First-principles data

PBEsol run on oxygen interstitial in an amorphous HfO2 capacitor stack with W(110) electrodes, 1.2 Å from the outermost atomic plane of the electrode at interface 1, 8.8×10¹³ cm⁻² (remark: one site in one model) finished: number of Bader electrons that the electrode gains from the defect = -1.03, Bader charge of the O atom = -1.21 e